Calculations on gaseous borazine with G0W0@ωB97X-D3(BJ)//ωB97X-D3(BJ) yield an electron binding energy of occupied level 7, numbered downward from the highest with degenerate levels taken together of 18.7 eV.
With r2SCAN+rVV10//rev-vdW-DF2, we obtain for scission of surface-bound Mo(C6H6)2 into surface-bound Mo(C6H6) and C6H6 on Mo(110) predosed with O to 11.4 atoms/nm² (1.75 nm² cell) (remark: the same calculation in rev-vdW-DF2 missed its lab check on clean surfaces' barriers; the layer rearranges into a higher form than its reference, and a lower one may exist; the layer has a lower arrangement that the search missed; the path may rise further; only an estimate, as no saddle converged) a reverse activation barrier from the separately adsorbed products of 1.77 eV.